Calculated properties

one added water molecule (whole or as two hydroxyls) in amorphous In-Ga oxide (In:Ga = 3:1), at a site beside a void where it rests at charge 0 as two hydroxyls, with O bonded to In at 2.17 Å, In at 2.21 Å, In at 2.23 Å, and O bonded to Ga at 1.86 Å, Ga at 2.17 Å, Fermi level at the conduction band minimum, against water vapour; HISS (remark: a learned potential made the glass; not checked against measurements, and a related check on crystals missed; without dispersion; one site in one model); ΔE$_{f}$ (charge 0) -0.49 eV
interstitial oxygen in low-density amorphous InGaZnO$_{4}$ (5.24 g/cm³), at a site where it rests at charge 0 as a peroxide ion, with O bonded to Ga at 1.93 Å, In at 2.28 Å, and O bonded to Zn at 1.96 Å, In at 2.22 Å, Fermi level at the conduction band minimum, against ½O2; r²SCAN (remark: a learned potential made the glass; not checked against measurements, and a related check on crystals missed; a single hole may be bound too weakly; one site in one model; a lower form of another sort isn't counted); ΔE$_{f}$ (charge -1) 0.37 eV
W adatom on W(310) (bcc), in a larger cell of 156 sites, ideal cut; r²SCAN (remark: not checked against measurements); formation energy relative to the bulk 0.29 eV
CH$_{2}$CCH on the Co/Si-terminated (110) surface of CoSi$_{2}$; optB88-vdW//rev-vdW-DF2 (remark: the same calculation in rev-vdW-DF2 missed its lab check); formation energy relative to CH$_{4}$(g) and H$_{2}$(g) 3.07 eV